DFT results

CrPt2 in I4/mmm; DFT (PBEsol); density of states within about 0.4 eV of the Fermi energy: 0.723 states/eV per atom; maximum atom-resolved spin moment: 2.057 Bohr magnetons; orbital contribution to the magnetic moment of the most magnetic element: 0.030 Bohr magnetons
Fe₄NiPt₃ in No. 47; DFT (PBEsol); bulk modulus B: 226 GPa